{"compound": "α-cristobalite SiO2(101) with 4.9 single silanols per nm²", "system": "reaction O-H* + BCl3 → O-BCl2* + HCl (first ligand exchange), 1.63 nm² cell", "method": "ωB97M-V//r²SCAN+rVV10", "remark": "r2SCAN+rVV10 missed its lab check on barriers; a lower path may exist; other bonds change too", "activation barrier relative to the adsorbed state [eV]": 0.38, "overall energy barrier including desorption (largest rise from any state to a later one) [eV]": 0.38}
{"compound": "otherwise clean Ge(001)-2×1", "system": "reaction Al(CH3)2* → AlCH3* + CH3* (decomposition of an adsorbed fragment; the group's CH3 moves to a surface Ge atom that is three or more bonds from its site, and its Al atom bonds to a surface Ge atom that is bonded to its site) at neighbouring atoms of two dimers in one row (Ge-Al(CH3)2 and Ge-CH3), 2.56 nm² cell", "method": "transition-state theory on RPBE//r²SCAN+rVV10", "remark": "r2SCAN+rVV10 missed its lab check on barriers; a higher saddle may lie on the way; may be too high, as neighbouring dimers tilt alike at a saddle; the surface rearranged as it relaxed", "log10 of the rate coefficient in s⁻¹ for the barrier crossing out of an intermediate at 300 °C": 7.3, "log10 of the rate coefficient in s⁻¹ for the barrier crossing out of an intermediate at 400 °C": 8.2, "log10 of the rate coefficient in s⁻¹ for the barrier crossing out of an intermediate at 500 °C": 8.8}
{"compound": "M-phase (P21/c) ZrO2 (-111) film with 6 layers of metal ions and vacuum on both sides", "system": "unpassivated, 1 Y on Zr sites plus 1 interstitial H per 44 Å² surface cell, dopants in the subsurface cation layer", "method": "r²SCAN+rVV10", "remark": "this method missed its lab check", "Y seg. energy vs. mid-slab position (favourable when negative) [eV per Y]": 0.018}
{"compound": "a-InGaZnO (In:Ga:Zn = 3:2:1)", "system": "O atom (bonded to 2 In, 1 Ga and 1 Zn at 1.94 to 2.13 Å), melt-quench model no. 7, without defects", "method": "DFT-r2SCAN", "remark": "such values missed their lab check; a learned potential made the glass", "¹⁷O quadrupole coupling C_Q (eQV_zz/h) [MHz]": 2.75, "quadrupolar asymmetry parameter η_Q": 0.63}
{"compound": "wurtzite AlN with Li on 8.33% of the cation sites and Si on 16.7% of the cation sites", "system": "stress-free, one quasi-random Al36Si8Li4N48 cell, uniform polarization reversal through the layered hexagonal structure", "method": "r²SCAN+rVV10", "transition-state cell volume normalised by the number of cation sites [Å³]": 19.07, "c/a (TS)": 1.264, "calculated band gap E_g (at the transition state) [eV]": 3.03}
{"compound": "CH2CHCH2-precovered (6.3 nm⁻²), Si-terminated CoSi2(111) with adsorbed CH3", "system": "A = 1.12 nm²", "method": "rev-vdW-DF2", "remark": "the surface itself rearranges; the search may have missed a lower arrangement of the layer", "net adsorbate charge (Bader partitioning of the electron density) [e]": -0.66, "Δφ on adsorption [eV]": 0.07, "largest harmonic frequency of the adsorbed species [cm-1]": 3065}
{"compound": "ferroelectric Pca2_1 Hf0.5Zr0.5O2(001) film sandwiched between Mo(110) electrodes under short-circuit conditions", "system": "8 cation layers thick, ordered cation sublattice, bcc Mo matched to the film's in-plane cell, single-domain model with abrupt interfaces, polarization taken relative to cubic fluorite, Ru-substituted first electrode plane at the top interface, polarization pointing toward that interface", "method": "PBEsol with a finer k-mesh on r²SCAN+rVV10 geometries", "remark": "the same calculation in HSE06 missed its lab check; an electrode reconstructed", "electron Schottky barrier height with polarization pointing away from the interface [eV]": 1.46, "φ_Bn at the interface where P points from the film into the electrode [eV]": 2.29, "hole barrier Φ_h at the interface with negative bound polarization charge [eV]": 2.60, "p-type Schottky barrier with polarisation pointing towards the interface [eV]": 1.77}
{"compound": "M-phase (P21/c) HfO2 (001) film with 6 layers of metal ions and vacuum on both sides", "system": "(2×1) slab cell, clean, 1 Al-for-Hf and 1 F-for-O substitutions per 53 Å² surface unit cell, dopants in the surface cation plane", "method": "r²SCAN+rVV10", "remark": "not checked against measurements; includes a lasting rearrangement of the host", "average ECN of Al": 3.9, "average bond length d_avg at the Al site [Å]": 1.778, "average Bader charge of Al [e]": 2.47, "mean cation CN of F": 2, "average bond length d_avg at the F site [Å]": 2.160, "average Bader charge of F [e]": -0.75}